Co5Pd8S14 in C222, no. 21 | DFT-r2SCAN (remark: the magnetic order is undecided) | maximum local moment m_max 2.00 Bohr magnetons | magnetization 0.04 T | absolute DOS spin polarization at E_F 13 %